First-principles data

Q: What does r2SCAN give for F on O's site next to Ge on Zr's site in monoclinic ZrO2 (P21/c) (charge +1, on the O site with 3 Zr at 2.05 to 2.16 Å, atom: Zr with 6 O at 2.04 to 2.25 Å and 1 F at 2.20 Å, 2.2 Å from the defect)?
A: The ground-state Bader charge of Zr is 2.68 e and the defect-induced change in the Bader charge on zirconium is 0.01 e.